Calculated properties

Compound & Space group & Case & Theory & Result \\
\hline
LaNi6Ge4 & P-6m2 & compare: mixture & BEEF-vdW & DFT formation energy E$_{form}$ (BEEF-vdW) -0.433 eV atom⁻¹; BEEF-vdW ensemble standard deviation of the formation energy 0.101 eV atom⁻¹; spread in the energy relative to the mixture of competing phases 27 meV atom⁻¹; proportion of ensemble members predicting it to be more stable than the competing-phase mixture 34 % \\
monoclinic MoAl$_4$ & No. 8 & compare: mixture & BEEF-vdW & DFT formation energy E$_{form}$ (BEEF-vdW) -0.245 eV atom⁻¹; BEEF-vdW ensemble standard deviation of the formation energy 0.050 eV atom⁻¹; spread in the energy relative to the mixture of competing phases 48 meV atom⁻¹; proportion of ensemble members predicting it to be more stable than the competing-phase mixture 24 % \\
ScZr6N8 & Fm-3m & compare: mixture & BEEF-vdW & DFT formation energy E$_{form}$ (BEEF-vdW) -1.612 eV atom⁻¹; BEEF-vdW ensemble standard deviation of the formation energy 0.239 eV atom⁻¹; spread in the energy relative to the mixture of competing phases 10 meV atom⁻¹; proportion of ensemble members predicting it to be more stable than the competing-phase mixture 2 % \\
CuAu-type LiBi & - & compare: mixture & BEEF-vdW & DFT formation energy E$_{form}$ (BEEF-vdW) -0.335 eV atom⁻¹; BEEF-vdW ensemble standard deviation of the formation energy 0.096 eV atom⁻¹; spread in the energy relative to the mixture of competing phases 39 meV atom⁻¹; proportion of ensemble members predicting it to be more stable than the competing-phase mixture 43 % \\
Ti6Fe7Al16 & Fm-3m & compare: elements & BEEF-vdW & DFT formation energy E$_{form}$ (BEEF-vdW) -0.356 eV atom⁻¹; BEEF-vdW ensemble standard deviation of the formation energy 0.030 eV atom⁻¹ \\
Sc2AgSe & Cmcm & compare: mixture & BEEF-vdW & DFT formation energy E$_{form}$ (BEEF-vdW) -0.860 eV atom⁻¹; BEEF-vdW ensemble standard deviation of the formation energy 0.138 eV atom⁻¹; spread in the energy relative to the mixture of competing phases 23 meV atom⁻¹; proportion of ensemble members predicting it to be more stable than the competing-phase mixture 2 % \\
tetragonal CaLaAlO$_4$ & No. 107 & compare: mixture & BEEF-vdW & DFT formation energy E$_{form}$ (BEEF-vdW) -3.221 eV atom⁻¹; BEEF-vdW ensemble standard deviation of the formation energy 0.343 eV atom⁻¹; spread in the energy relative to the mixture of competing phases 11 meV atom⁻¹; proportion of ensemble members predicting it to be more stable than the competing-phase mixture 1 % \\
Gd3BiO3 & C2/m & compare: mixture & BEEF-vdW & DFT formation energy E$_{form}$ (BEEF-vdW) -2.765 eV atom⁻¹; BEEF-vdW ensemble standard deviation of the formation energy 0.221 eV atom⁻¹; spread in the energy relative to the mixture of competing phases 10 meV atom⁻¹; proportion of ensemble members predicting it to be more stable than the competing-phase mixture 75 % \\